With r2SCAN on HSE06 geometries, we obtain for an Ag_{Si} center in beta-Si₃N₄ [No. 176] (charge -2, spin 1/2, about Cs symmetry, nucleus: N with 2 Si at 1.63 to 1.64 Å and 1 Ag at 2.09 Å, 2.09 Å from the atom with the most spin, mean of 2 alike) (remark: in a test radical the isotropic part was over 25% off the all-electron value) a ¹⁴N isotropic hyperfine coupling constant of 4.68 MHz and a nitrogen-14 anisotropic hyperfine parameter (A∥ − a)/2 of 2.70 MHz.
With RPBE, we obtain for bcc Mo Σ9 (114)[1-10] symmetric tilt grain boundary, C diffusion (remark: the same calculation in r2SCAN missed its lab check) a substitutional carbon energy relative to the most stable carbon state there of 2.26 eV and an interstitial C energy relative to the most stable C site there of 0.00 eV.